First-principles data

compound, system, theory, remark, result
H_O (one H on an O site) in amorphous In-Ga-Mg oxide with In:Ga:Mg = 1:1:1, mean over sites, HSE06 (relaxed in HSE06), a learned potential made the glass; not checked against measurements, "lowest single-hop barrier (charge +1, from H on metal to a hydroxyl) 1.12 eV; lowest single-hop barrier (charge +1, H moves among the metals) 1.71 eV"
"molecular O2 trapped interstitially in an amorphous In/Ga/Zn oxide, In:Ga:Zn = 4:1:1", mean over sites beside voids, DD-PBE0, a learned potential made the glass; not checked against measurements; it may sooner change its charge at most sites; a lower hop is often missed; one hop doesn't show how mobile it is; the sites that gave a value needn't be typical, "lowest single-hop barrier (charge 0, O2 moves to another place) 1.72 eV"
interstitial N2 in a-InGaZnO4, mean over sites beside voids, HISS, a learned potential made the glass; not checked against measurements; a lower hop is often missed; one hop doesn't show how mobile it is, "lowest single-hop barrier (charge 0, N2 moves to another place) 1.76 eV"
interstitial oxygen in amorphous indium gallium oxide (In:Ga = 1:2), mean over sites, HISS, a learned potential made the glass; not checked against measurements; it may sooner change its charge at most sites; a lower hop is often missed, "lowest single-hop barrier (charge 0, the O-O bond passes to another pair of O) 1.86 eV"